Simulation summary

With r2SCAN meta-GGA, we obtain for Zr6Fe2Pd in Immm, orthorhombic a PDOS(EF) of zirconium 4d orbitals per eV per atom of Zr of 0.92, a PDOS(EF) of iron 3d orbitals per eV per atom of Fe of 0.64 and a PDOS(EF) of palladium 4d orbitals per eV per atom of Pd of 0.24. Calculations on HfCuZn11 in C2/m, monoclinic with r2SCAN meta-GGA yield an electronic DOS at the Fermi energy of 0.19 per eV per atom. With r2SCAN meta-GGA, we obtain for Ca2Pt in Fm-3m an interband contribution to ε2 at 0.5 eV of 21, an interband contribution to ε2 at 0.75 eV of 26, an interband contribution to ε2 at 1 eV of 28, an interband contribution to ε2 at 1.25 eV of 28, an interband contribution to ε2 at 1.5 eV of 28 and an interband contribution to ε2 at 2 eV of 16. With r2SCAN meta-GGA, we obtain for SrYZn10 in Pmmm, orthorhombic a worst-axis ρ0λ of 18.0 ×10⁻¹⁶ Ω m². Calculations on Mg9In2Sn in P4/mmm, tetragonal with r2SCAN meta-GGA yield a Drude plasma frequency of 6.87 eV, a Fermi-surface rms average of vF of 10.4 ×10⁵ m/s, a figure of merit ρ0λ of 11.3 ×10⁻¹⁶ Ω m², a lowest Drude plasma frequency of 6.50 eV, a largest intraband plasma frequency of 7.05 eV and an electrical resistivity times electron mean free path (ρ·λ) for transport along the best axis of 10.9 ×10⁻¹⁶ Ω m². Calculations on CeSe2I2 in C2/m with r2SCAN+rVV10 yield an average QTAIM charge of Ce of 1.79 e, an average QTAIM charge of Se of -0.38 e and an average QTAIM charge of I of -0.52 e. Calculations on Zn12Al17 in I-43m, cubic with r2SCAN meta-GGA yield a R at λ = 450 nm of 90 %, a R at λ = 550 nm of 90 %, a R at λ = 633 nm of 89 % and a R at λ = 650 nm of 89 %. With r2SCAN meta-GGA, we obtain for Ca2MgRh5Si2 in P4/mbm, tetragonal a calcium electric field gradient (Vzz) of 3.34 ×10²¹ V/m², an EFG asymmetry (Ca) of 0.55, a magnitude of e²qQ/h at the Ca site of 3.29 MHz, a highest Ca NQR frequency of 0.683 MHz, a magnesium electric field gradient (Vzz) of 0.06 ×10²¹ V/m² and an EFG asymmetry (Mg) of 0.00.